Calculated properties

PBEsol with HSE06's edges predicts that CdO in Fm-3m (partner: SrTiO3(001)) has a Schottky barrier for electrons against SrTiO3(001) by PBEsol with HSE06's edges of 2.33 eV and a Schottky barrier for holes against SrTiO3(001) by PBEsol with HSE06's edges of 1.03 eV.